Computed values

reaction Ru(tmm)(CO)3* → Ru(tmm)(CO)2* + CO* on Ru(10-15) precovered with 8.9 O per nm², 1.69 nm² cell, tmm: trimethylenemethane
functional: optB88-vdW//rev-vdW-DF2
remark: the same calculation in rev-vdW-DF2 missed its lab check on clean surfaces' barriers; the layer has a lower arrangement that the search missed; the barrier may be far too high, as the path may not begin at the reactant's lowest pose; the layer rearranges into a higher form than its reference, and a lower one may exist; the search may have missed a lower arrangement of the layer
energy of the transition state relative to the gas-phase reactant: -2.29 eV